Computed values

compound & symmetry & system & measured & functional & result \\
\hline
hafnium nitride Hf6N & No. 51 & (011) surface & - & r2SCAN & surface energy per unit area 2.21 J m⁻² \\
magnesium zinc oxide Mg5Zn4O9 & No. 12 & - & - & r2SCAN & incompressibility 178 GPa \\
dimagnesium silicate & No. 227 & - & density = 3.563 g/cm³ (ringwoodite) & r2SCAN & theoretical density 3.57 g/cc; decomposition energy (negative if stable) 55 meV per atom; energy of cohesion 5.80 eV atom⁻¹ \\
titanium tantalum nitride TiTa4N5 & No. 166 & (01-12) surface & - & r2SCAN & surface energy per unit area 2.85 J m⁻² \\